Relaxed structures from a DFT study of O on C's site at the 30° Shockley partial in C (Fd-3m)

They can include metastable forms and reference structures, such as a clean host or a free molecule. Learned potentials proposed many of the starting structures, and made any amorphous part.

The defect in the dipole's cell (C575O), relaxed in r2SCAN:
576
Lattice="13.4648 -12.3769 0.6472 12.7765 12.3769 -0.4994 0 0 10.0687" pbc="T T T"
C 7.857 4.354 -0.157
C 7.858 5.917 -0.172
C 10.811 3.852 -0.056
C 16.612 4.393 -0.085
C 12.255 5.91 -0.053
C 16.606 5.919 -0.092
C 9.33 6.429 -0.107
C 13.709 6.424 -0.051
C 18.054 6.431 -0.132
C 9.346 7.98 -0.088
C 9.4 1.782 -0.023
C 13.766 1.805 0.008
C 10.845 2.31 -0.017
C 15.198 2.329 -0.019
C 15.173 3.867 -0.05
C 12.264 4.369 -0.045
C 13.719 7.963 -0.035
C 10.82 8.487 -0.04
C 15.169 8.473 -0.045
C 10.86 10.031 0.01
C 15.193 10.011 -0.008
C 12.331 10.546 0.034
C 8.115 -0.293 0.133
C 12.393 -0.26 0.084
C 9.506 0.237 0.076
C 8.142 -1.855 0.205
C 16.853 -1.77 0.177
C 18.388 -4.352 0.315
C 6.736 -3.943 0.31
C 6.734 -2.456 0.302
C 5.28 -4.429 0.372
C 19.868 -3.838 0.382
C 19.883 -2.274 0.359
C 3.851 -1.859 0.467
C 21.409 -1.785 0.597
C 3.884 -0.281 0.56
C 2.503 0.252 0.624
C 2.627 1.817 0.743
C 25.877 -0.262 0.767
C 21.582 -0.233 0.825
C 24.456 0.266 0.802
C 4.128 2.318 0.806
C 4.161 3.866 0.866
C 19.142 -0.259 1.039
C 20.287 0.401 0.977
C 20.243 1.881 1.018
C 21.669 2.384 0.968
C 21.68 3.905 0.997
C 5.644 4.36 0.981
C 8.606 3.842 1.141
C 18.785 4.401 1.103
C 18.782 5.925 1.105
C 7.124 6.445 1.051
C 6.025 -0.437 1.201
C 7.181 1.745 1.156
C 15.928 1.827 1.238
C 8.637 2.294 1.188
C 17.351 2.37 1.178
C 12.998 3.857 1.223
C 17.339 3.892 1.158
C 10.069 4.365 1.18
C 14.443 4.375 1.212
C 10.062 5.912 1.17
C 14.435 5.912 1.203
C 11.526 6.425 1.2
C 15.882 6.426 1.182
C 11.539 7.969 1.219
C 15.888 7.956 1.193
C 13.001 8.481 1.235
C 14.563 -0.248 1.329
C 11.654 0.252 1.333
C 15.981 0.284 1.299
C 11.589 1.796 1.266
C 13.03 2.316 1.257
C 13.036 10.024 1.278
C 14.492 10.538 1.279
C 11.745 -10.543 1.383
C 13.204 -10.027 1.386
C 13.239 -8.483 1.429
C 14.703 -7.97 1.448
C 13.239 -3.855 1.443
C 13.204 -2.314 1.411
C 10.288 -1.816 1.418
C 14.649 -1.789 1.402
C 10.225 -0.272 1.361
C 7.345 0.202 1.351
C 10.348 -7.962 1.465
C 10.353 -6.429 1.478
C 14.716 -6.423 1.467
C 11.802 -5.912 1.46
C 16.183 -5.909 1.5
C 11.79 -4.374 1.452
C 16.18 -4.353 1.491
C 8.886 -3.885 1.495
C 17.648 -3.825 1.534
C 8.861 -2.347 1.464
C 17.63 -2.255 1.482
C 6.008 -1.91 1.549
C 19.105 -1.723 1.502
C 19.12 -6.448 1.624
C 7.455 -5.941 1.556
C 7.45 -4.42 1.554
C 20.603 -4.366 1.694
C 4.557 -3.916 1.655
C 4.572 -2.393 1.671
C 22.085 -3.873 1.804
C 4.736 0.214 1.794
C 22.122 -2.327 1.862
C 23.615 -1.821 1.926
C 1.782 -0.27 1.864
C 0.364 0.259 1.901
C 23.723 -0.255 2.05
C 22.321 0.278 2.097
C 4.863 1.766 2.06
C 22.365 1.845 2.188
C 6.384 2.247 2.305
C 19.502 2.347 2.337
C 6.384 3.824 2.289
C 19.5 3.885 2.341
C 20.952 4.401 2.283
C 7.858 5.917 2.345
C 18.03 1.883 2.432
C 7.858 4.353 2.36
C 16.616 4.388 2.436
C 16.608 5.917 2.427
C 9.329 6.429 2.411
C 18.056 6.429 2.384
C 9.343 7.981 2.431
O 17.931 0.468 2.508
C 9.391 1.781 2.497
C 13.769 1.805 2.527
C 10.842 2.308 2.502
C 15.201 2.33 2.503
C 10.809 3.851 2.462
C 15.175 3.867 2.47
C 12.263 4.369 2.473
C 12.255 5.91 2.464
C 13.71 6.424 2.467
C 13.72 7.965 2.482
C 10.817 8.487 2.479
C 15.174 8.475 2.472
C 10.855 10.031 2.53
C 15.205 10.016 2.507
C 13.91 -10.549 2.631
C 12.4 -0.259 2.602
C 16.688 -0.175 2.586
C 9.466 0.239 2.607
C 13.829 0.262 2.582
C 12.326 10.546 2.554
C 11.036 -10.02 2.668
C 15.384 -10.034 2.656
C 11.064 -8.48 2.705
C 15.424 -8.489 2.707
C 12.519 -7.966 2.698
C 12.529 -6.424 2.714
C 9.625 -5.926 2.749
C 13.987 -5.908 2.719
C 9.616 -4.391 2.741
C 13.979 -4.362 2.711
C 11.057 -3.867 2.71
C 15.441 -3.839 2.726
C 11.026 -2.326 2.678
C 15.41 -2.286 2.688
C 8.119 -1.837 2.727
C 12.462 -1.803 2.656
C 16.884 -1.735 2.698
C 8.023 -0.302 2.661
C 16.9 -7.985 2.757
C 8.178 -6.45 2.79
C 16.915 -6.43 2.777
C 18.386 -5.918 2.845
C 18.391 -4.35 2.832
C 6.716 -3.901 2.831
C 6.701 -2.355 2.823
C 5.277 -4.422 2.889
C 19.867 -3.828 2.903
C 19.89 -2.254 2.904
C 3.885 -1.858 2.981
C 21.4 -1.786 3.113
C 3.989 -0.301 3.064
C 2.55 0.247 3.123
C 25.866 -0.262 3.29
C 21.535 -0.238 3.308
C 24.444 0.265 3.327
C 2.639 1.812 3.254
C 4.133 2.311 3.317
C 4.163 3.863 3.38
C 21.654 2.371 3.492
C 21.673 3.897 3.516
C 5.645 4.358 3.496
C 20.217 0.365 3.596
C 20.22 1.856 3.583
C 18.785 4.396 3.627
C 18.783 5.922 3.621
C 7.124 6.443 3.568
C 7.159 1.737 3.683
C 8.63 2.288 3.708
C 17.358 2.356 3.723
C 8.602 3.839 3.659
C 12.999 3.857 3.741
C 17.343 3.885 3.691
C 10.068 4.363 3.698
C 14.444 4.375 3.73
C 10.062 5.911 3.687
C 14.435 5.911 3.721
C 11.526 6.424 3.717
C 15.882 6.424 3.7
C 11.54 7.968 3.735
C 15.886 7.954 3.711
C 11.658 0.252 3.843
C 15.984 0.282 3.843
C 11.591 1.796 3.782
C 15.932 1.825 3.774
C 13.031 2.316 3.775
C 13.002 8.48 3.751
C 13.038 10.023 3.792
C 14.496 10.538 3.792
C 11.739 -10.544 3.903
C 13.2 -10.027 3.904
C 13.236 -8.483 3.946
C 13.203 -2.315 3.926
C 10.289 -1.817 3.929
C 14.648 -1.791 3.922
C 10.232 -0.271 3.868
C 14.565 -0.249 3.863
C 7.269 0.201 3.936
C 10.344 -7.967 3.983
C 14.701 -7.971 3.964
C 10.351 -6.432 3.995
C 14.715 -6.425 3.983
C 11.8 -5.914 3.976
C 16.181 -5.911 4.016
C 11.789 -4.375 3.968
C 16.178 -4.359 4.007
C 8.886 -3.886 4.005
C 13.238 -3.856 3.959
C 17.647 -3.836 4.05
C 8.862 -2.347 3.975
C 17.638 -2.276 4.017
C 19.12 -6.451 4.14
C 7.455 -5.943 4.064
C 7.45 -4.421 4.059
C 19.152 -1.795 4.119
C 20.602 -4.37 4.217
C 4.553 -3.92 4.176
C 4.562 -2.4 4.206
C 5.983 -1.907 4.159
C 19.217 -0.318 4.152
C 22.081 -3.87 4.326
C 22.111 -2.318 4.386
C 23.604 -1.818 4.447
C 1.794 -0.271 4.369
C 4.657 0.22 4.377
C 0.373 0.259 4.405
C 5.969 -0.434 4.524
C 23.694 -0.254 4.573
C 22.26 0.288 4.636
C 4.842 1.775 4.588
C 22.351 1.845 4.714
C 6.377 2.259 4.825
C 6.381 3.827 4.807
C 20.955 4.41 4.803
C 19.519 2.365 4.882
C 19.511 3.897 4.867
C 7.857 4.353 4.877
C 7.859 5.915 4.863
C 16.608 5.916 4.945
C 9.33 6.428 4.928
C 18.054 6.429 4.9
C 9.345 7.979 4.947
C 9.4 1.782 5.011
C 13.769 1.804 5.047
C 18.113 1.823 4.967
C 10.845 2.31 5.018
C 15.202 2.328 5.024
C 10.811 3.852 4.978
C 15.175 3.866 4.99
C 12.264 4.369 4.99
C 16.615 4.387 4.956
C 12.255 5.91 4.981
C 13.709 6.424 4.984
C 13.719 7.963 4.999
C 10.819 8.486 4.994
C 15.169 8.472 4.989
C 10.859 10.029 5.044
C 15.193 10.011 5.026
C 13.914 -10.55 5.143
C 12.394 -0.26 5.121
C 16.766 -0.247 5.1
C 9.506 0.236 5.111
C 13.824 0.26 5.103
C 18.204 0.276 5.076
C 12.331 10.546 5.067
C 11.031 -10.023 5.188
C 15.387 -10.036 5.169
C 11.061 -8.482 5.223
C 15.424 -8.491 5.221
C 12.517 -7.968 5.215
C 12.527 -6.427 5.23
C 13.983 -5.913 5.236
C 13.974 -4.37 5.228
C 11.056 -3.865 5.226
C 15.43 -3.853 5.242
C 11.023 -2.325 5.195
C 15.396 -2.31 5.202
C 8.142 -1.855 5.239
C 12.459 -1.804 5.173
C 16.849 -1.786 5.213
C 8.115 -0.293 5.168
C 16.899 -7.989 5.273
C 8.179 -6.441 5.307
C 16.912 -6.435 5.293
C 9.625 -5.922 5.266
C 9.615 -4.388 5.257
C 6.736 -3.944 5.343
C 6.734 -2.457 5.335
C 18.383 -5.927 5.363
C 5.28 -4.431 5.404
C 18.386 -4.366 5.354
C 19.868 -3.859 5.442
C 19.872 -2.314 5.439
C 3.851 -1.859 5.501
C 3.884 -0.281 5.593
C 21.383 -1.786 5.652
C 2.504 0.252 5.657
C 25.879 -0.263 5.797
C 24.46 0.265 5.833
C 2.628 1.817 5.776
C 4.128 2.318 5.839
C 21.505 -0.226 5.913
C 4.16 3.864 5.9
C 21.663 2.383 6.023
C 21.679 3.908 6.037
C 5.643 4.358 6.015
C 20.223 1.904 6.147
C 18.782 4.417 6.14
C 18.779 5.933 6.137
C 7.126 6.436 6.089
C 6.025 -0.437 6.235
C 7.181 1.744 6.19
C 8.637 2.293 6.223
C 17.369 2.339 6.231
C 8.606 3.841 6.176
C 17.346 3.88 6.2
C 10.069 4.364 6.214
C 14.445 4.374 6.247
C 10.063 5.911 6.204
C 14.435 5.911 6.238
C 11.527 6.424 6.234
C 15.883 6.425 6.217
C 15.888 7.957 6.227
C 16.003 0.268 6.342
C 11.59 1.795 6.301
C 15.942 1.813 6.282
C 13.031 2.316 6.293
C 12.999 3.856 6.258
C 11.54 7.968 6.253
C 13.002 8.48 6.268
C 13.038 10.023 6.311
C 14.494 10.538 6.312
C 11.747 -10.544 6.416
C 13.205 -10.028 6.419
C 13.201 -2.317 6.443
C 14.644 -1.798 6.436
C 10.225 -0.272 6.395
C 14.574 -0.254 6.369
C 18.882 -0.216 6.389
C 7.345 0.202 6.386
C 11.655 0.252 6.369
C 13.238 -8.484 6.462
C 10.348 -7.961 6.501
C 14.701 -7.973 6.481
C 10.353 -6.429 6.512
C 14.713 -6.429 6.501
C 11.801 -5.913 6.493
C 16.177 -5.918 6.534
C 11.789 -4.375 6.485
C 16.17 -4.37 6.525
C 8.886 -3.883 6.528
C 13.236 -3.858 6.476
C 8.861 -2.346 6.497
C 17.601 -2.304 6.526
C 10.288 -1.816 6.452
C 20.21 0.43 6.513
C 7.455 -5.937 6.59
C 7.45 -4.417 6.587
C 17.633 -3.851 6.569
C 6.008 -1.91 6.583
C 19.063 -1.768 6.569
C 19.119 -6.454 6.66
C 20.603 -4.383 6.736
C 4.557 -3.916 6.688
C 4.572 -2.393 6.704
C 22.085 -3.877 6.841
C 4.736 0.213 6.828
C 22.12 -2.329 6.9
C 1.785 -0.27 6.896
C 0.369 0.259 6.932
C 23.619 -1.824 6.958
C 23.743 -0.258 7.073
C 22.358 0.27 7.136
C 4.863 1.766 7.094
C 22.388 1.852 7.225
C 6.384 2.247 7.34
C 6.384 3.822 7.324
C 20.957 4.424 7.32
C 19.501 2.453 7.388
C 19.499 3.941 7.381
C 7.859 4.351 7.395
C 7.859 5.911 7.381
C 9.331 6.426 7.445
C 18.054 6.437 7.418
C 9.391 1.781 7.531
C 18.09 1.851 7.489
C 10.842 2.308 7.536
C 15.208 2.324 7.537
C 10.809 3.851 7.496
C 15.177 3.864 7.504
C 12.263 4.369 7.507
C 16.617 4.386 7.469
C 12.255 5.91 7.498
C 16.609 5.918 7.46
C 13.71 6.425 7.501
C 9.347 7.978 7.464
C 13.721 7.965 7.516
C 10.82 8.485 7.512
C 15.174 8.476 7.506
C 15.206 10.017 7.541
C 12.403 -0.26 7.636
C 16.721 -0.241 7.628
C 9.466 0.239 7.641
C 13.834 0.259 7.616
C 18.112 0.284 7.576
C 13.773 1.803 7.561
C 10.861 10.028 7.561
C 12.331 10.545 7.586
C 13.914 -10.549 7.663
C 11.048 -10.017 7.702
C 15.386 -10.034 7.689
C 11.069 -8.476 7.739
C 15.423 -8.491 7.741
C 12.52 -7.966 7.732
C 12.528 -6.426 7.748
C 13.972 -4.371 7.746
C 11.058 -3.865 7.744
C 11.026 -2.325 7.712
C 15.389 -2.313 7.721
C 12.462 -1.804 7.69
C 16.833 -1.787 7.731
C 8.023 -0.302 7.695
C 16.899 -7.987 7.792
C 8.183 -6.437 7.824
C 16.912 -6.435 7.812
C 9.628 -5.918 7.783
C 13.983 -5.913 7.754
C 9.618 -4.387 7.775
C 15.426 -3.855 7.76
C 8.119 -1.836 7.761
C 18.384 -5.925 7.881
C 5.276 -4.418 7.923
C 18.384 -4.363 7.868
C 6.716 -3.899 7.865
C 19.863 -3.841 7.939
C 6.701 -2.354 7.857
C 19.864 -2.271 7.918
C 3.886 -1.859 8.016
C 21.404 -1.784 8.148
C 3.989 -0.301 8.099
C 2.55 0.247 8.158
C 20.267 0.434 8.214
C 25.877 -0.263 8.321
C 2.639 1.812 8.288
C 21.588 -0.227 8.356
C 24.464 0.265 8.354
C 4.133 2.31 8.352
C 4.163 3.862 8.415
C 21.679 2.394 8.517
C 21.686 3.915 8.548
C 5.644 4.358 8.531
C 20.252 1.912 8.561
C 7.125 6.441 8.601
C 7.159 1.737 8.717
C 8.63 2.288 8.742
C 17.366 2.35 8.749
C 8.603 3.838 8.694
C 17.344 3.886 8.719
C 10.068 4.362 8.732
C 18.781 4.424 8.66
C 10.063 5.91 8.722
C 18.779 5.937 8.658
C 15.881 6.426 8.733
C 15.886 7.955 8.745
C 18.947 -0.197 8.779
C 11.591 1.796 8.815
C 15.94 1.817 8.801
C 13.031 2.316 8.807
C 12.999 3.857 8.774
C 14.444 4.375 8.762
C 14.434 5.911 8.754
C 11.527 6.424 8.752
C 11.541 7.968 8.77
C 13.003 8.48 8.785
C 13.039 10.023 8.826
C 14.496 10.539 8.827
C 11.751 -10.542 8.935
C 13.206 -10.026 8.938
C 10.232 -0.271 8.902
C 14.571 -0.252 8.894
C 11.658 0.252 8.876
C 15.997 0.272 8.87
C 13.239 -8.482 8.981
C 10.352 -7.957 9.016
C 14.702 -7.971 8.999
C 10.355 -6.426 9.029
C 14.714 -6.426 9.019
C 11.802 -5.911 9.011
C 11.79 -4.374 9.003
C 16.173 -4.364 9.043
C 8.887 -3.883 9.04
C 13.237 -3.857 8.995
C 8.863 -2.346 9.009
C 13.202 -2.316 8.963
C 17.609 -2.29 9.033
C 10.29 -1.816 8.964
C 14.644 -1.796 8.956
C 7.269 0.201 8.971
C 7.455 -5.935 9.099
C 16.179 -5.914 9.052
C 7.451 -4.417 9.094
C 17.638 -3.842 9.084
C 19.077 -1.746 9.05
C 19.12 -6.451 9.176
C 20.603 -4.371 9.244
C 4.552 -3.919 9.212
C 4.562 -2.4 9.242
C 5.983 -1.906 9.194
C 22.085 -3.873 9.355
C 22.122 -2.325 9.413
C 1.794 -0.271 9.405
C 4.657 0.22 9.412
C 0.375 0.259 9.441
C 23.615 -1.82 9.474
C 5.969 -0.434 9.559
C 23.719 -0.253 9.592
C 22.305 0.284 9.641
C 4.842 1.776 9.623
C 22.369 1.85 9.736
C 6.381 3.827 9.842
C 20.96 4.418 9.833
C 6.377 2.259 9.86
C 19.529 2.389 9.875
C 19.514 3.91 9.883
C 18.112 1.85 9.993
C 16.766 -0.23 10.14
C 13.822 0.261 10.132
C 18.199 0.32 10.06
C 13.916 -10.549 10.179
C 11.041 -10.019 10.218
C 15.388 -10.035 10.205
C 12.52 -7.966 10.25
C 11.024 -2.325 10.23
C 15.399 -2.303 10.239
C 12.459 -1.803 10.208
C 11.067 -8.478 10.256
C 15.425 -8.49 10.257
C 16.9 -7.987 10.308
C 8.181 -6.436 10.341
C 12.529 -6.425 10.266
C 16.914 -6.431 10.329
C 9.627 -5.918 10.301
C 13.985 -5.91 10.272
C 9.616 -4.386 10.292
C 13.976 -4.367 10.264
C 11.056 -3.864 10.262
C 15.433 -3.847 10.278
C 18.385 -5.92 10.398
